First-principles data

Ag2Nb4O11 (silver niobium oxide) in R3c / DFT (r2SCAN) / mh* (ab plane) 14 m_0 / c-axis hole mass mh,c 3.0 m_0
Sr2WO5 (strontium tungsten oxide) in C2/c / DFT (r2SCAN) / electron density-of-states effective mass 1.1 m_0 / effective conduction band density of states (300 K) 2.7e+19 cm^-3 / energy separation to the next conduction band 0.37 eV / effective mass (holes) 2.0 m_0 / valence-band density-of-states effective mass 2.8 m_0 / effective DOS Nv (T = 300 K) 1.2e+20 cm^-3
LiInMo2O8 in P21/c / DFT (r2SCAN) / absolute value of the nuclear quadrupole coupling constant of indium 50.9 MHz / position of the highest-frequency peak in the indium NQR spectrum 7.83 MHz
CaPd3Sb2 (calcium palladium antimonide) in C2/m / DFT (r2SCAN) / real part of the dielectric function at 633 nm -3.9 / absorptive part ε2 of the complex permittivity for 633 nm light 11
CuInZrTe2Se in Cmcm / r2SCAN+rVV10 / Se-4p N(EF) per eV per Se atom 0.004
Zr2TiPdN (zirconium titanium palladium nitride) in P4/mmm / DFT (r2SCAN) / reflectance (λ = 450 nm) 50 % / reflectance (λ = 550 nm) 48 % / reflectance (λ = 633 nm) 50 % / reflectance (λ = 650 nm) 51 %
ScIrGe2 (scandium iridium germanide) in Immm / DFT (r2SCAN) / mean atomic volume 17.7 A^3/atom
Li2ScNpCl8 (lithium scandium neptunium chloride) in P2/m / hybrid DFT (HSE06) / calculated minimum direct band gap 2.69 eV